Calculated properties

Crystal  Case  Functional  Remark  Result
gas-phase silylation Ni(CH2CHCH2)Cp + Si2H6 → Ni(SiH3)Cp + SiH3CH2CHCH2  -  transition-state theory with Eckart tunneling on r2SCAN-D4//ωB97X-D3(BJ)  not checked against measurements; needs a change of spin, so may be far slower  log10 of the singlet-channel high-pressure limiting rate coefficient in cm³ molecule⁻¹ s⁻¹ at 100 °C -22.7; log10 of the singlet-channel high-pressure limiting rate coefficient in cm³ molecule⁻¹ s⁻¹ at 200 °C -21.0; log10 of the singlet-channel high-pressure limiting rate coefficient in cm³ molecule⁻¹ s⁻¹ at 300 °C -19.8; log10 of the singlet-channel high-pressure limiting rate coefficient in cm³ molecule⁻¹ s⁻¹ at 400 °C -19.0
a-SiO2 slab with 4.1 surface OH per nm²  reaction O-H* + HfCl4 → O-HfCl3* + HCl at a full inhibitor layer of methanesulfonic acid (bound by MeSO3H + OH* → CH3SO3* + H2O; 3.4 per nm²), 10 Pa gas pressure, 1.45 nm² cell  transition-state theory on optB88-vdW//r2SCAN+rVV10  not checked against measurements; one patch of a glass that a learned potential made; the slab has a lower form; with estimated vibrations  log k (base 10, k in s⁻¹) for the surface reaction from the adsorbed state at 250 °C -1.4
amorphous In-Ga-Zn-O (In:Ga:Zn = 2:2:1)  O atom (bonded to 1 In and 2 Ga at 1.80 to 2.14 Å), no defects, quench #6  r2SCAN with semicore states  such values missed their lab check; a learned potential made the glass  C_Q (e²qQ/h) of ¹⁷O 5.23 MHz
Si–Ag pair (neutral atoms, isolated)  lowest state found, a positive value means Ag is the positive end of the dipole  scalar-relativistic r2SCAN  -  μ(R = 1.8 Å) 1.06 D; μ(R = 2 Å) 1.32 D; μ(R = 2.2 Å) 1.38 D
stack of MoS2, MoS2 and WS2 (bottom to top) in AbA BcB AbA stacking  bottom-up stacking notation, uppercase anions, strained into a commensurate 1×1 cell  rev-vdW-DF2  not checked against measurements  vdW gap d_vdW between layers 1 and 2 from the bottom (atomic plane to atomic plane) 3.017 Å; vdW gap d_vdW between layers 2 and 3 from the bottom (atomic plane to atomic plane) 3.032 Å
wz-AlN with a cation-site Sc concentration of 12.5%  stress-free, single Al42Sc6N48 special quasirandom structure, collective polarization reversal through the hexagonal-BN-like intermediate  HSE06 on r2SCAN+rVV10 geometries  -  computed band gap (at the transition state) 3.89 eV
rhodium interstitial in amorphous Al2O3  q = +1, mean over supercells  r2SCAN  a learned potential made the glass  Bader charge of Rh at the transition state of migration 0.40 e; net spin moment at the migration saddle point 0.5 μ_B; nearest-neighbor distance of Rh at the transition state of migration 2.04 Å; glass strain energy at the top of the migration barrier 2.21 eV
HF adsorbed on bare GaAs(110)  coverage 0.74 per nm², intact  ωB97M-V//r2SCAN+rVV10  the same calculation in r2SCAN+rVV10 missed its lab check  adsorption energy E_ads (negative = exothermic) -0.51 eV